Simulation summary

Q: What does HSE06+D3 give for MgSnO2 (I4mm)?
A: The atomic volume is 17 A^3/atom.

Task: estimate the hybrid DFT (HSE06) result for LuTaN2O (Ima2).
Answer: theoretical direct band gap 2.489 eV

Q: What does hybrid DFT (HSE06) give for RbScS2 (P63/mmc)?
A: The theoretical direct band gap is 3.747 eV.

Task: estimate the DFT (r2SCAN) result for SrYAgSSe2 (Cmcm) (on the lattice of BaYAgSSe2).
Answer: average nearest-neighbor distance 2.723 angstrom and average distance from the Sr site to its 11 nearest neighbors 3.488 angstrom

Task: estimate the PET-OMAD-S (machine-learned potential) result for CaRuAl2 (P4/mmm).
Answer: formation energy per atom -0.4 eV/atom

Q: What does B1WC give for Mg2ZnCdTe4 (Pm) (+1.2% biaxial strain in the (001) plane)?
A: The theoretical Eg is 2.3 eV.

Task: estimate the LAK result for LaHfNi2Ge2 (P-3m1).
Answer: atomic volume 19 A^3/atom

Task: estimate the BLYP result for PdAu (R-3m).
Answer: electronic density of states near the Fermi level (within about 0.4 eV) 0.811 states/eV per atom

Task: estimate the MACE-MPA-0 (machine-learned potential) result for Ga4PN3 (Pm-3m) (remark: doubtful: the cell and its end members may not have kept one structure).
Answer: mixing enthalpy with respect to Fm-3m GaN and Fm-3m GaP 232.5 meV atom⁻¹

Task: estimate the DFT (PBEsol) result for W2GeSi3 (P4mm).
Answer: bulk resistivity × MFP, directional mean 44.68 10⁻¹⁶ Ω m², resistivity–mean free path product in the basal plane 50.25 10⁻¹⁶ Ω m², ρ0λ along c 36.58 10⁻¹⁶ Ω m², Poisson's ratio νH in the Hill approximation 0.171, longitudinal sound velocity vl (polycrystalline) 6.666 km/s and isotropic aggregate VS 4.202 km/s

Task: estimate the DFT (PBEsol) result for RbHgScF6 (P312) (-2.4% uniaxial strain along [11-20]).
Answer: low-frequency dielectric constant 8

Task: estimate the DFT (r2SCAN) result for WMo2 (P4/nmm) (on the lattice of TaMo2).
Answer: electronic density of states near the Fermi level (within about 0.2 eV) 0.512 states/eV per atom, ħω_p (directional average) 7.413 eV, ωp (basal plane) 7.489 eV, c-axis Drude plasma frequency 7.260 eV, bulk resistivity × MFP, directional mean 7.791 10⁻¹⁶ Ω m² and resistivity–mean free path product in the basal plane 7.759 10⁻¹⁶ Ω m²

Q: What does DFT (LDA) give for CuAuZnGeS4 (I-4)?
A: The harmonic average of the effective mass of holes over crystal directions is 0.173 m₀ and the max. Γ phonon freq. (computed cell) is 365.5 cm^-1.

Task: estimate the optB88-vdW result for VAu4 (I4/mmm).
Answer: electronic density of states near the Fermi level (within about 0.2 eV) 0.663 states/eV per atom

Q: What does DFT (PBEsol) give for SrAlGa4 (P6/mmm)?
A: The bulk modulus is 55 GPa.

Q: What does HISS give for NaLiCoSnO4 (P2/m)?
A: The magnetic moment is 0.4 μ_B/atom.

Q: What does PET-OMat-S (machine-learned potential) give for Mg4CuTl (I422)?
A: The GH is 10.35 GPa, the Hill-averaged Young's modulus is 28.89 GPa, the elastic stiffness coefficient c11 is 53.54 GPa, the elastic stiffness coefficient c12 is 46.34 GPa, the elastic stiffness coefficient c13 is 33.78 GPa and the elastic stiffness coefficient c33 is 78.64 GPa.

Q: What does DFT (PBEsol) give for HfV2Al2In2 (Imm2)?
A: The formation energy per atom is -0.1 eV/atom.

Q: What does hybrid DFT (HSE06) give for La6Pb3O2 (I4/mmm)?
A: The electronic density of states near the Fermi level (within about 0.4 eV) is 0.432 states/eV per atom.

Q: What does DFT (r2SCAN) give for Ti3Ir2NiAl3 (P-62m) (+4.5% biaxial strain in the (0001) plane)?
A: The a-axis lattice constant is 7.431 angstrom, the length of lattice vector c is 2.916 angstrom, the ρ_calc is 7.949 g/cm3, the average nearest-neighbor distance is 2.602 angstrom, the min. Al–1NN distance is 2.463 angstrom and the maximum first-shell Al–neighbour separation r_max is 2.463 angstrom.

Task: estimate the rev-vdW-DF2 result for Ti2Nb3CN4 (P-6m2).
Answer: electronic density of states near the Fermi level (within about 0.2 eV) 0.564 states/eV per atom

Task: estimate the EV93 result for AgAsO2 (P21/m).
Answer: average electronic part of the relative permittivity 6.109 and long-wavelength index of refraction (isotropic average) 2.472

Q: What does HSE12 give for MoSeTe (R3m) (-1.5% biaxial strain in the (0001) plane)?
A: The theoretical direct band gap is 2.072 eV.

Q: What does DFT (PBEsol) give for Hg2Zn3S2Te3 (Imm2) (+1% uniaxial strain along [100])?
A: The atomic volume is 27 A^3/atom.